Computed values

Q: What does PBEsol, with the gap widened to HSE06's give for BeTe (P63mc)?
A: The electronic dielectric constant with a scissor shift to the HSE06 band gap is 6.8 and the ε_static (E_g widened to the HSE06 value) is 8.0.